Calculated properties

DFT (r2SCAN) gives a (10-10) surface slab of intermetallic FePt2 (thickness ≈ 13 Å) a density of states within about 0.2 eV of the Fermi level of 0.668 states/eV per atom, a spin polarisation near the Fermi level of -55.10 % and a largest spin moment on one atom of 3.463 μB. PBEsol+D3 predicts that a neutral Al antisite on the In site (Al_In) (site 1 of 2) in ordered In0.5Ga0.25Al0.25As (R3m, No. 160) (32-atom host supercell) has a calculated gap between filled and empty levels of 0.136 eV. hybrid DFT (HSE06) gives the (010) surface of Ni3AgSn3 (Cm) (10.2 Å film) a work function of 4.5 eV. DFT (r2SCAN) gives intermetallic BaRhAl6 (P4/mmm, No. 123) a density of states within about 0.4 eV of the Fermi level of 0.362 states/eV per atom. HSE06+D3(BJ) predicts that Ga3B5N7As (R3m, No. 160) has an energy of formation of -0.6 eV/atom. rVV10 predicts that an ultrathin sheet of zirconium vanadium telluride (ZrVTe4) (P2/m, No. 10) (2-layer slab) has a largest spin moment on one atom of 1.530 μB. SCAN+rVV10 gives platinum silver fluoride (PtAgF6) (R-3, No. 148) a density of states within about 0.4 eV of the Fermi level of 0.681 states/eV per atom. vdW-DF-C09 predicts that barium molybdenum tungsten oxide (BaMoWO6) (P312, No. 149) (remark: doubtful: it includes the strain energy of another functional's geometry) has an energy of mixing from BaW2O6 and BaMo2O6 in the P-31m structure of -34.24 meV/atom.